r2SCAN predicts that BaMn₂SnO₆ (P4/mmm, No. 123) (at 6 GPa) has a calculated electronic band gap of 0.00 eV.

PBEsol predicts that La₂S₂Te (I4/mmm, No. 139) (at 4 GPa) has a lowest optical phonon frequency at Γ (imaginary shown as negative) of 54.78 cm⁻¹.

SevenNet-0 (machine-learned potential) gives LuGa₃O₆ (Cm, No. 8) (+1.2% biaxial strain in the (010) plane) a strain energy per atom of 2.792 meV atom⁻¹ and a mean in-plane stress (negative in compression) of 3.060 GPa.

r2SCAN predicts that CdZn₂SeTe₂ (Cm, No. 8) (+2.4% biaxial strain in the (010) plane, other dimensions held) has a directional harmonic mean hole mass ⟨1/mh*⟩⁻¹ of 0.229 m₀, a strain energy per atom of 11.59 meV atom⁻¹ and a mean in-plane stress (negative in compression) of 2.577 GPa.

PBE+U predicts that a sheet of MnBi2Te4 (-0.8% biaxial strain in its plane) has a total magnetic moment per atom of 0.71 Bohr magnetons per atom.

GFN1-xTB (tight binding) gives Ga₂AlP₃ (Cm, No. 8) a cell volume per atom of 22.1 Å3/atom.

vdW-DF-cx predicts that RbCdSb (P4/nmm, No. 129) has a cell volume per atom of 33.7 Å3/atom.

PBEsol gives Ga₂S₂Te (I4₁md, No. 109) (at 1 GPa) a cell volume per atom of 24.6 Å3/atom.

PBE predicts that ZrNb₃Si₄ (Pmm2, No. 25) (remark: doubtful: it includes the strain energy of another functional's geometry) has a ΔHf of -0.37 eV per atom.

LDA gives CuZnInSb₂ (Pmmm, No. 47) (at 6 GPa) (remark: doubtful) a total density of states (TDOS) at EF of 0.398 states/eV per atom.

PET-OMAD-S (machine-learned potential) gives Be (beryllium) (P6₃/mmc, No. 194) (+1.6% biaxial strain in the (0001) plane) a lowest optical phonon frequency at Γ (imaginary shown as negative) of 465.5 cm⁻¹.

SevenNet-0 (machine-learned potential) gives BaSrSnZrO₆ (Pmmm, No. 47) a lowest optical phonon frequency at Γ (imaginary shown as negative) of -76.84 cm⁻¹.

PBEsol predicts that TeSe5 (P1) (-3% uniaxial strain along [001]) has a length of lattice vector a of 4.081 angstrom, a lattice parameter b of 6.681 angstrom, a lattice parameter c of 6.468 angstrom, a mass density of 5.745 g/cm^3, a mean NN distance of 2.483 angstrom and a min. Se–1NN distance of 2.441 angstrom.

LDA predicts that RbAlO2 (Fd-3m) has a calculated electronic band gap of 3.23 eV.

PBE gives BaCu2PBr (I4mm) (+1% biaxial strain in the (001) plane) a cell volume per atom of 25.3 Å3/atom.

When SnO (P4/nmm) is measured, the formation enthalpy is -68.4 kcal/mol (single crystal, 298 K). SevenNet-0 (machine-learned potential) gives SnO (P63mc) (remark: doubtful: it includes the strain energy of another functional's geometry) a ΔHf of -0.91 eV per atom.